Calculated properties

substitutional defect Si_Sn in an unsupported 1T-SnSe₂ sheet one monolayer thick by dielectric-dependent range-separated hybrid r2SCAN (remark: a further charge may be stable) -> most stable charge with Fermi level in mid gap 0.00 e, highest stable charge 2 e, lowest stable charge 0.00 e
freestanding monolayer h-BN with Nb substituted at the B site by r2SCAN+rVV10 -> most stable charge with Fermi level in mid gap 0.00 e
C on Sb's site in free-standing monolayer antimonene (buckled honeycomb) by HSE06 -> most stable charge with Fermi level in mid gap 0.00 e, highest stable charge 0.00 e, lowest stable charge -1 e
vacancy of S in free-standing monolayer WS2 (2H) under 2% biaxial compression by HSE06 -> most stable charge with Fermi level in mid gap 0.00 e, highest stable charge 0.00 e, lowest stable charge -1 e
H adatom on freestanding monolayer 1T-ZrSe₂ by rev-vdW-DF2 -> most stable charge with Fermi level in mid gap 1 e
substitutional N at the Se site in a freestanding 2H-WSe₂ monolayer under a tensile biaxial strain of 4% by HSE06 (remark: a charge is only barely stable) -> most stable charge with Fermi level in mid gap 0.00 e, highest stable charge 1 e, lowest stable charge -1 e
substitutional Cl at the S site in a freestanding 2H-MoS₂ monolayer under a tensile biaxial strain of 4% by dielectric-dependent range-separated hybrid r2SCAN -> most stable charge with Fermi level in mid gap 1 e, highest stable charge 1 e, lowest stable charge 0.00 e
Sn at the Ge site of monolayer GeSe in its puckered, phosphorene-type phase (free-standing) by HSE06 -> most stable charge with Fermi level in mid gap 0.00 e, only stable charge 0.00 e
W_S point defect in 1L Janus WSSe (2H), free-standing by HSE06 -> most stable charge with Fermi level in mid gap 0.00 e, highest stable charge 1 e, lowest stable charge -1 e
Pt on Te's site in free-standing monolayer 2H-MoTe2 by rev-vdW-DF2 -> most stable charge with Fermi level in mid gap 0.00 e
isolated Ti adatom on a free-standing β-As monolayer by dielectric-dependent range-separated hybrid r2SCAN -> most stable charge with Fermi level in mid gap 0.00 e, highest stable charge 1 e, lowest stable charge -1 e
substitutional defect Br_S in an unsupported 1T-HfS₂ sheet one monolayer thick by rev-vdW-DF2 -> most stable charge with Fermi level in mid gap 1 e
Cd_Ga defect in a free-standing GaSe monolayer by r2SCAN+rVV10 -> most stable charge with Fermi level in mid gap -1 e
one S adatom on unsupported puckered single-layer GeS by rev-vdW-DF2 -> most stable charge with Fermi level in mid gap 0.00 e
O_Se defect in a free-standing 2H-MoSe₂ monolayer by rev-vdW-DF2 -> most stable charge with Fermi level in mid gap 0.00 e
CH on P's site in free-standing monolayer phosphorene by r2SCAN+rVV10 -> most stable charge with Fermi level in mid gap 0.00 e
Ir on Pt's site beside a vacancy of S in free-standing monolayer 1T-PtS2 by r2SCAN+rVV10 -> most stable charge with Fermi level in mid gap 0.00 e
adsorbed Bi atom on suspended single-layer penta-PdSe₂ by rev-vdW-DF2 -> most stable charge with Fermi level in mid gap 0.00 e
O2 on Se's site in free-standing monolayer InSe by dielectric-dependent range-separated hybrid r2SCAN (remark: a charge is only barely stable) -> most stable charge with Fermi level in mid gap 0.00 e, highest stable charge 1 e, lowest stable charge -2 e
one S adatom on unsupported puckered single-layer SnS by rev-vdW-DF2 -> most stable charge with Fermi level in mid gap 0.00 e
two adjacent S vacancies on the same face of suspended single-layer 1T-SnS₂ by r2SCAN+rVV10 -> most stable charge with Fermi level in mid gap 1 e
substitutional defect Au_Pt in an unsupported 1T-PtSe₂ sheet one monolayer thick by HSE06 -> most stable charge with Fermi level in mid gap 0.00 e, highest stable charge 1 e, lowest stable charge -1 e
interstitial Si inside the layer in free-standing monolayer MoSi2N4 by HSE06 -> most stable charge with Fermi level in mid gap 0.00 e, highest stable charge 1 e, lowest stable charge 0.00 e
P on Se's site in free-standing monolayer 1T-HfSe2 by dielectric-dependent range-separated hybrid r2SCAN -> most stable charge with Fermi level in mid gap -1 e, highest stable charge 1 e, lowest stable charge -1 e
Bi_Cl defect in a free-standing BiOCl monolayer by rev-vdW-DF2 (remark: a further charge may be stable) -> most stable charge with Fermi level in mid gap 2 e